DFT results

## CrRh6Sn (P4/mmm), Ga substituting for Sn, 1 in 4
PBEsol+DMFT results
largest lasting moment of a d shell in the paramagnet: 1.167 μB
largest instantaneous moment of a d shell: 2.428 μB

## orthorhombic Al2RhRu3Ti2 (Pmm2)
r2SCAN+rVV10 results
density of states within about 0.4 eV of the Fermi level: 0.333 states/eV per atom

## tetragonal ZnPd6Nb (P4/mmm)
PBEsol+DMFT results
largest lasting moment of a d shell in the paramagnet: 0.076 μB
largest instantaneous moment of a d shell: 1.734 μB

## cubic AuNb3 (Pm-3n), Au-site Zr (Zr_Au), 25% Zr
PBEsol results
density of states within about 0.4 eV of the Fermi level: 1.068 states/eV per atom

## hexagonal Y5Ge3 (P63/mcm), Ge-site Li (Li_Ge), 16.7% Li
SCAN results
density of states within about 0.4 eV of the Fermi level: 0.747 states/eV per atom

## InGa6As7 (R3), neutral Ga vacancy (site 2 of 2), 28-atom cell, from the pure elements
PET-MAD-S 1.6 (machine-learned potential) results
defect formation energy: 3.7 eV

## trigonal Al2Pd4Mg3 (P-3m1), neutral vacancy on the Mg sublattice (V_Mg) (8-fold site), 36-atom cell
r2SCAN results
mean outward shift of the defect site's first shell of neighbours: -0.078 Å
largest shift of a host atom: 0.132 Å

## Ir3Pt (R-3m)
r2SCAN results
lattice constant a: 2.738 Å
lattice constant c: 26.75 Å
density: 22.14 g/cm³
mean distance to the nearest neighbour: 2.701 Å
shortest distance between two atoms: 2.689 Å

## monoclinic AgMgCsSe2 (C2/m), neutral vacancy on the Ag sublattice (V_Ag), 30-atom cell
BLYP results
net spin moment of the cell: 1 μB
largest spin moment on one atom: 0.427 μB

## half-Heusler RuVSb(110) surface (F-43m), 10.6 Å film
PBEsol results
electron affinity: 4.3 eV

## tetragonal FeVMg6O8 (P4/mmm), neutral vacancy on the Mg sublattice (v_Mg) (site 1 of 3), 32-atom cell
r2SCAN results
remark: doubtful: the cells may differ in a second way, such as a distortion that only some of them made, so their differences needn't come from the stated change
density of states within about 0.4 eV of the Fermi level: 0.256 states/eV per atom
spin polarisation near the Fermi level: 30.18 %
net spin moment of the cell: 13.2 μB
largest spin moment on one atom: 3.655 μB

## orthorhombic GeS2 (Fdd2), Ge-site Si (Si_Ge) (site 1 of 2), 1 in 12
HSE06 results
calculated widest gap near the Fermi level: 3.618 eV
calculated gap between filled and empty levels: 3.618 eV
measured: undoped GeS2 (phase not stated): band gap = 3.4 eV

## tetragonal Cd5S2Se3 (I-4m2), neutral Cd self-interstitial (Cd_i), 30-atom cell
r2SCAN results
calculated widest gap near the Fermi level: 0.557 eV
calculated gap between filled and empty levels: 0.000 eV

## tetragonal AlNaSe2(100) surface (I4/mcm), 15.1 Å film
optB86b-vdW results
electron affinity: 3.9 eV

## cubic Nb3ScBa4O12 (Im-3m), neutral vacancy on the Nb sublattice (V_Nb), 40-atom cell, from the pure elements
HSE06 results
remark: doubtful: it includes the strain energy of another functional's geometry
defect formation energy: 5.6 eV

## In2GaAs2Sb (P-3m1), Ge substituting for Ga, 1 in 4
r2SCAN results
substitution energy: 0.5 eV

## PdCuAsO (P4/nmm), (100) surface, 3.9 Å film
PBEsol+DMFT results
largest lasting moment of a d shell in the paramagnet: 0.090 μB
largest instantaneous moment of a d shell: 0.797 μB
mass enhancement of the quasiparticles: 1.149

## monoclinic Cd4SeTe3 (Pc), neutral Cd on the Te site (Cd_Te) (site 3 of 3), 32-atom cell, from the pure elements
LDA results
remark: doubtful: it includes the strain energy of another functional's geometry
defect formation energy: 2.6 eV

## CaPt4Au8 (C2/m), Ag substituting for Au (next to 6 Au and 4 Pt), 1 in 16
HSE06 results
substitution energy: 0.0 eV

## triclinic Sb2SeTe2 (P-1), isolated sheet, 1 layer
rVV10 results
ionization energy: 5.3 eV

## CrAu8 (I4/mmm)
PBEsol results
density of states within about 0.2 eV of the Fermi level: 0.364 states/eV per atom
spin polarisation near the Fermi level: -3.07 %
shear modulus (Hill average): 26.69 GPa
Young's modulus (Hill average): 76.05 GPa
elastic constant C11: 205.4 GPa
elastic constant C12: 140.6 GPa

## MgVO3 (Cmcm), Nb substituting for Mg, 1 in 6
r2SCAN results
net spin moment of the cell: 9 μB
largest spin moment on one atom: 1.916 μB

## MnNi3Ga2 (P-3m1)
PBEsol results
net moment: 0.6 μB/atom

## LiScTl2F6 (Fm-3m)
HSE06 results
calculated widest gap near the Fermi level: 5.620 eV
calculated gap between filled and empty levels: 5.620 eV